Simulation summary

C$_{18}$H$_{24}$N$_2$O$_{10}$S$_2$ [No. 2] by r2SCAN+rVV10 => energy spacing of the two uppermost valence bands 0.51 eV
CuTaO$_3$ [No. 62] by r²SCAN => energy spacing of the two uppermost valence bands 0.00 eV